Calculated properties

Compound & Symmetry & Method & Remark & E$_{f}$ [eV/atom] \\
\hline
Ta2WN3 & P-62m & revPBE & - & -0.91 \\
hexagonal CaIn$_{2}$P$_{2}$ & P6$_{3}$/mmc & PBEsol & - & -0.61 \\
Zr3Ta2Nb2N7 & R3m & LDA & doubtful: it includes the strain energy of another functional's geometry & -1.95 \\
monoclinic SnGe$_{7}$C$_{4}$ & Cm & PBE & - & 0.63 \\
tetragonal SnSiGe$_{2}$ & P$\bar{4}$m2 & PET-OMAD-S (machine-learned potential) & - & 0.06 \\
orthorhombic C$_{3}$Si$_{5}$ & Cmm2 & r2SCAN & - & 0.49 \\
rhombohedral PbSn & R$\bar{3}$m & PBE & - & 0.04 \\
trigonal HfSi$_{2}$C$_{3}$ & P3m1 & MACE-MPA-0 (machine-learned potential) & - & -0.02 \\